| compound | space group | case | theory | result |
|---|---|---|---|---|
| PtPbCSn | P3m1, no. 156 | - | r2SCAN | electronic density of states near the Fermi level (within about 0.2 eV) 0.467 states/eV per atom |
| CdZnS2 | P-4m2, no. 115 | 4.5 GPa | HSEsol | computed min. direct gap 2.642 eV |